First-principles data

V2Pd (Fd-3m) by PET-OMat-S (machine-learned potential) -> lowest zone-center optical phonon frequency (negative if imaginary) 125.0 1/cm
As2S3 (Pnma, no. 62) by HSE06+D3(BJ) (remark: without LO-TO splitting) -> maximum zone-center phonon frequency (no LO-TO splitting) 418 1/cm